First-principles data

| Crystal | Symmetry | Case | Method | Volume per atom [Å^3/atom] |
|---|---|---|---|---|
| monoclinic Ge2 Ni3 Pd1 Si2 | Pm | +2% (001) biaxial strain | MACE-MPA-0 (machine-learned potential) | 13.8 |